## non-crystalline In–Ga–Zn oxide with [In]:[Ga]:[Zn] = 2:2:1, O atom (bonded to 2 Ga and 1 Zn; to 1 In, 2 Ga and 1 Zn without the defect; 3.99 Å from the defect) at interstitial H (charge +1; as a hydroxyl; nearest metals Ga at 2.2 Å, Ga at 2.5 Å, Ga at 2.7 Å, In at 2.8 Å and Ga at 3.3 Å)
DFT (r2SCAN) results
remark: such values missed their lab check; a learned potential made the glass
¹⁷O quadrupolar coupling constant C_Q: -4.64 MHz
asymmetry parameter η of the electric field gradient tensor: 0.84

## Ru(0001), with a full layer of H in fcc hollows, surface Ru atom (bonded to H and 9 Ru, and to O of the adsorbate; level with the adsorbate-free surface's top heavy atom) beside reacted O3 (split into H2O2 (with H2 from the slab, on Ru) and O (on Ru)), coverage 0.99 per nm²
r2SCAN ΔSCF on r2SCAN+rVV10 geometries results
remark: other products may be lower
BE(Ru 3d5/2) relative to the Fermi edge with single-line experimental calibration: 280.02 eV
Ru 3d5/2 CLS relative to the substrate component: 0.02 eV
initial-state Ru 3d5/2 chemical shift referenced to the substrate signal: 0.07 eV
final-state component of the Ru 3d5/2 CLS (referenced to the substrate line): -0.05 eV

## wurtzite AlN co-doped with Zn (12.5% of cation sites) and Ge (12.5% of cation sites), zero external stress, random alloy modelled by one Al36Zn6Ge6N48 SQS
r2SCAN+rVV10 results
remark: this method missed its lab check
electromechanical coupling factor kt²: 4.4 %

## H2O* + O* → 2 OH* on the Mo(321) surface
rev-vdW-DF2 results
remark: not checked against measurements
ΔrE for separately adsorbed species: -0.94 eV